First-principles data

InRu₂Th₂ [P4/mbm]
functional: PBEsol
magnetic moment: 0.0 μ_B/atom

Ga₄₀Ho₂₁Sb₂ [P1̄]
functional: HSE06
remark: 4f moments left out
magnetic moment: 0.0 μ_B/atom

Zr₂PdZn₁₁Ba₁₂S₂₈ [Cm]
functional: HSEsol
magnetic moment: 0.0 μ_B/atom

Co₂₇Mn₂₆Ce [Pm3̄m]
functional: r2SCAN
magnetic moment: 2.1 μ_B/atom

TaMo3Si8 [P4/mmm]
functional: r2SCAN
magnetic moment: 0.0 μ_B/atom

Hg₂Mg₈K₄₇I₆₃ [Pmm2]
functional: r2SCAN+rVV10
magnetic moment: 0.0 μ_B/atom

Al₃LiK₆Ge₂O₁₂ [P1]
functional: r2SCAN
magnetic moment: 0.0 μ_B/atom

IrAl2 [I4/mmm]
functional: r2SCAN
magnetic moment: 0.0 μ_B/atom

Al₃CuO₆ [R3̄]
functional: r2SCAN
remark: the magnetic order is undecided
magnetic moment: 0.2 μ_B/atom

Ga₃Nb₃Ti₂ [P6₃/mcm]
functional: r2SCAN
magnetic moment: 0.0 μ_B/atom

Pd₈Fe [Immm]
functional: r2SCAN
magnetic moment: 0.7 μ_B/atom

CaPtO3 [R-3]
functional: r2SCAN
magnetic moment: 0.0 μ_B/atom

In₃Tm₅ [P6₃/mcm]
functional: r2SCAN
remark: 4f moments left out
magnetic moment: 0.0 μ_B/atom

BiIF₂ [P3̄m1]
functional: r2SCAN+rVV10
magnetic moment: 0.0 μ_B/atom

Sr2Ca3F10 [R-3m]
functional: r2SCAN
magnetic moment: 0.0 μ_B/atom

PtMg₂₇Se₂₆ [F4̄3m]
functional: HSEsol
magnetic moment: 0.0 μ_B/atom